H/Si(110) at a coverage of one H on every top-layer Si atom, etch step H2O2(g) → H2O (near the surface, with no covalent bond to it) + O (on the site's own Si and its neighbour Si), with the surface's Si-Si (the named bond) parted (the first reaction of H2O2 near the Si-Si chain bond of (*Si)(*SiH)SiF2; once the site has reacted with 1 HF), 1.25 nm² surface cell by RPBE//r²SCAN+rVV10 (remark: not checked against measurements) → adsorption energy E_ads before reaction (negative = exothermic) 0.01 eV, relative energy of the product (separated reactants = 0) -4.65 eV